Be<sub>5</sub>Al<sub>6</sub>Ge<sub>5</sub>As<sub>16</sub> [No. 81] by HSE06 hybrid DFT -> heat of formation -0.36 eV/atom
Hf4Au2Zn [I4/mmm] by r2SCAN meta-GGA -> heat of formation -0.40 eV/atom
chromium germanium carbide [No. 59] by r2SCAN meta-GGA -> heat of formation 0.08 eV/atom
Se<sub>9</sub>S<sub>2</sub> [No. 5] by HSE06 hybrid DFT -> heat of formation 0.01 eV/atom
Rh [Fm-3m] by r2SCAN meta-GGA -> heat of formation 0.00 eV/atom
Cs2Hf6P3Te6 [P-31m] by r2SCAN+rVV10 -> heat of formation -1.25 eV/atom
NaGeN [Pnma] by optB86b-vdW -> heat of formation -0.21 eV/atom
Mg<sub>3</sub>Cu<sub>3</sub>Ga<sub>8</sub> [No. 71] by r2SCAN meta-GGA -> heat of formation -0.13 eV/atom